First-principles data

crystal; symmetry; system; theory; result
Ca₂MgSe₃; No. 71; substitutional P on the Se site (site 2 of 2), 1 out of 15; HSE06 hybrid DFT; "calculated widest gap near the Fermi level 2.878 eV; calculated gap between filled and empty levels 0.000 eV"
Ba₃MgAg₃; No. 2; neutral Mg vacancy, relative to the pure elements, supercell of 28 atoms; DFT (PBEsol); defect formation energy 0.81 eV